Computed values

At the DFT (r2SCAN) level, KBe2AsH2 (Cmcm, No. 63) shows an average volume per atom of 16 Å^3/atom.